formula  system  method  remark  result
post-reaction complex for the gas-phase ligand metathesis RhCl3 + SiH2I2 → RhCl2I + SiH2ClI  singlet state  ωB97X-D3(BJ)  -  Si-Cl bond distance (bond that forms during the reaction) 2.03 Å; Si-Cl MBO (bond formed on reaction) 1.23
the gas-phase oxidative addition Rh(acac)(cod) + SiH2Cl2 → Rh(SiH2Cl)(acac)(cod)Cl  acac: acetylacetonate, cod: 1,5-cyclooctadiene  ωB97X-D3(BJ)  a species has a lower, rearranged form  Si···Cl separation in the product after cleavage of this bond 2.62 Å; MBO(Si···Cl) for the cleaved bond in the product 0.27; Rh-Si distance in the product (new bond) 2.35 Å; Mayer bond index for the Rh-Si bond formed in the product 0.81; Rh-Cl distance in the product (new bond) 2.34 Å; Mayer bond index for the Rh-Cl bond formed in the product 0.80
the transition state of the gas-phase ligand exchange SnCl4 + SiF4 → SnCl3F + SiClF3  singlet path  ωB97X-D3(BJ)  -  forming Si–Cl bond length 2.18 Å; Mayer bond order of the incipient Si···Cl bond 0.82
saddle point for the gas-phase SiHCl3 + Ga(CH3)3 → SiHCl2CH3 + Ga(CH3)2Cl ligand-exchange reaction  S = 0 pathway  ωB97X-D3(BJ)  -  r(Si–Cl) for the bond being broken 2.22 Å; Si-Cl Mayer bond order (breaking bond) 0.78; r(Ga–C) for the bond being broken 2.27 Å; Ga-C Mayer bond order (breaking bond) 0.36; forming Si–C bond length 2.07 Å; Mayer bond order of the incipient Si···C bond 0.83